Simulation summary

- SrCaPd2Ga (C2), periodic 1/1 multilayer: PET-OMat-S (machine-learned potential) elastic Debye temperature 220.9 K
- Ca2PtRhSi2 (P21/m), periodic 2/2 multilayer: DFT (PBEsol) formation energy -0.85 eV per atom
- KGdSeS (P2/m): DFT (r2SCAN) largest spin moment on one atom 6.769 μB
- Y2SeSF2 (P2/m), periodic 1/1 multilayer: hybrid DFT (HSE06) formation energy -3.13 eV per atom
- ScNi4Zn (F-43m): DFT (r2SCAN) lattice constant a 6.691 Å, density 7.652 g/cm³, mean distance to the nearest neighbour 2.491 Å, mean distance from Zn to its 16 nearest neighbours 2.804 Å
- Fe3CuBi4Te4 (Pm): DFT (r2SCAN) (remark: not the ground state) formation energy 0.17 eV per atom
- Pd6SnPb (R-3m), 2 + 2 superlattice: PET-MAD-S 1.6 (machine-learned potential) bulk modulus 131 GPa
- AmI3 (P63/m): DFT (r2SCAN) (remark: doubtful) density of states within about 0.4 eV of the Fermi level 1.400 states/eV per atom, spin polarisation near the Fermi level 88.52 %
- IrSnPb (P4/mmm), 2 + 2 superlattice: mBEEF volume 22.3 Å³ per atom
- Ru4SiGe (P21/c), 2 + 2 superlattice: MACE-MPA-0 (machine-learned potential) volume 13.6 Å³ per atom
- BaNiPdGa (P2/m), 1 + 1 superlattice: DFT (r2SCAN) formation energy -0.50 eV per atom
- LaYAs2Te2 (P21/m), periodic 2/2 multilayer: PET-MAD-S 1.6 (machine-learned potential) bulk modulus 55 GPa
- YbPt2As2 (Fmmm): DFT (r2SCAN) density 12.34 g/cm³, mean distance to the nearest neighbour 2.631 Å, lattice constant a 5.476 Å, lattice constant b 7.507 Å, lattice constant c 9.338 Å, mean distance from Pt to its 4 nearest neighbours 2.561 Å
- HfV2P (Cmcm): PET-MAD-S 1.6 (machine-learned potential) formation energy -0.86 eV per atom
- Sc4Co3Ga (P4/mmm): DFT (r2SCAN) density of states within about 0.4 eV of the Fermi level 0.395 states/eV per atom, spin polarisation near the Fermi level 16.26 %, largest spin moment on one atom 1.185 μB
- Nb2ZrTiSi4 (Pm): DFT (r2SCAN) calculated band gap 0.00 eV
- ZrNiAuAl (P-3m1): DFT-LDA (remark: doubtful: it includes the strain energy of another functional's geometry) formation energy -0.66 eV per atom
- Ti2TaMoCu2 (P21/m), periodic 2/2 multilayer: r2SCAN+SOC density of states within about 0.4 eV of the Fermi level 0.701 states/eV per atom
- Pd2S (P63/mmc): PET-MAD-S 1.6 (machine-learned potential) volume 15.9 Å³ per atom
- Mg2RuIrZn2 (Amm2), 1 + 1 superlattice: DFT-LDA density of states within about 0.4 eV of the Fermi level 0.594 states/eV per atom, spin polarisation near the Fermi level -4.08 %, largest spin moment on one atom 0.227 μB
- ZnCrN2 (P63mc): WC density of states within about 0.4 eV of the Fermi level 0.107 states/eV per atom
- TaVSi4 (P4/mmm), 1 + 1 superlattice: LAK (remark: doubtful: it includes the strain energy of another functional's geometry) formation energy -0.28 eV per atom
- VMoB3 (C2/m), periodic 2/2 multilayer: hybrid DFT (HSE06) formation energy -0.66 eV per atom
- BaAu2Ga2 (P4/nmm): OFR2 reflectance at 589 nm 65.27 %, refractive index at 589 nm 2.153, extinction coefficient at 589 nm 3.854, refractive index at 193 nm 0.948, extinction coefficient at 193 nm 1.837
- SnAt2, sheet: DFT-LDA electron affinity 4.05 eV
- MoPt2Co (Cmcm): DFT (PBEsol) density of states within about 0.4 eV of the Fermi level 1.038 states/eV per atom, spin polarisation near the Fermi level -16.63 %, largest spin moment on one atom 0.712 μB
- MnZnMo2O8 (P2), periodic 1/1 multilayer: DFT (r2SCAN) net magnetic moment 0.42 μB per atom
- CuIrAl10 (Pmmm), periodic 1/1 multilayer: DFT (r2SCAN) formation energy -0.21 eV per atom
- UCo4Sn (F-43m): DFT (PBEsol) density of states within about 0.4 eV of the Fermi level 1.391 states/eV per atom
- NaCuZrS3 (Cmcm): DFT-LDA (remark: doubtful: it includes the strain energy of another functional's geometry) formation energy -1.40 eV per atom
- CaCdGa3 (I-4m2): HISS calculated band gap 0.00 eV
- Hf3Zr3Ru4Ir2 (P4/mmm), periodic 1/1 multilayer: DFT (r2SCAN) volume 17.3 Å³ per atom